Computed values

crystal	case	theory	remark	result
pristine Cu(111)	reaction Ru(tmm)(CO)3 → Ru(tmm)(CO)2* + CO* (Ru(tmm)(CO)3 = tricarbonyl(trimethylenemethane)ruthenium) at a full inhibitor layer of aniline (bound by aniline → C6H6N* + ½ H2; 5.4 per nm²), less one molecule per cell,, at a gas pressure of 10 Pa, in a 1.48 nm² simulation cell	transition-state theory on rev-vdW-DF2//r2SCAN+rVV10	not checked against measurements; a surface atom is drawn up, over an unknown barrier; from a constrained structure, not a true saddle; the final products' energy is unknown; with estimated vibrations	log10 of the site-normalised net rate (s⁻¹) at 150 °C, parallel reactions not considered -33.4; log10 of the site-normalised net rate (s⁻¹) at 250 °C, parallel reactions not considered -27.1; log10 of the site-normalised net rate (s⁻¹) at 350 °C, parallel reactions not considered -22.8
hydroxylated m-HfO₂(001) with 7.6 bridging OH groups per nm²	reaction O-H* + ZrCp(NMe2)3 → O-Zr(C5H5)(NMe2)2* + HNMe2 (first ligand exchange), A = 1.06 nm² per surface cell	r2SCAN+rVV10	this method missed its lab check on barriers; a lower path may exist; crowded by its periodic images	activation barrier relative to the adsorbed state 0.22 eV; ETS relative to separated reactants -1.19 eV; reverse activation energy from the adsorbed products 0.53 eV
α-cristobalite SiO2(101) with 4.9 single silanols per nm²	etch step (*O)3Si(CH3) + F(g) → (*O)3Si(CH2•) + HF(g) (F• taking H), 1.63 nm² cell	HSE06-D3(BJ)//r2SCAN+rVV10	not checked against measurements	overall reaction energy, separated reactants to separated products -1.33 eV; final-state energy before desorption, relative to the separated reactants -1.91 eV; desorption energy (E_des) of the gas-phase product 0.57 eV
clean ruthenium (0001) surface	ordered monolayer of the alcohol C8H18O (R-OH → RO* + ½ H2, R = octyl), 5.29 molecules/nm², 1 per cell	r2SCAN+rVV10 on rev-vdW-DF2 geometries	this kind of calculation missed its lab check; such changes were mostly too negative	work function difference (coated minus uncoated) -2.14 eV
water interstitial (H2O or 2 OH) in a-InGaZnO₄ (low density, 5.53 g cm⁻³)	at a site beside a void where it rests at charge 0 as two hydroxyls, with O bonded to Ga at 1.97 Å, Zn at 2.01 Å, and O bonded to Ga at 1.90 Å, Ga at 1.91 Å	DD-PBE0	a learned potential made the glass; not checked against measurements, and a related check on crystals missed; one site in one model; includes a lasting rearrangement of the glass	energy difference ΔE (two hydroxyls minus intact molecule) -0.28 eV
Nb segregant at the Ti-terminated Mo(110)/TiN(111) coincidence interface	A = 0.98 nm² per solute, coincidence lattice of 14:13 surface meshes, azimuthal rotation 0.8°, TiN strained by 0.2% and -2.7%	r2SCAN	not checked against measurements; an idealized interface, with no sites tried inside the TiN	minimum segregation energy over all sites, relative to a substitutional site in bulk Mo (negative if bound) 0.07 eV
reconstruction of the clean β-phase Si₃N₄ (0001) face, with 1.3 N removed per nm² and 3 F put in place of each	reaction N(surface) + 3/2 F2(g) → 3 F(surface) + 1/2 N2(g), surface area of 1.50 nm² per cell	HSE06//r2SCAN+rVV10	not checked against measurements; a rebuilt layer, which a real surface needn't reach; its edge-sharing tetrahedra may be unusually reactive	average reaction energy from zero to this coverage -16.22 eV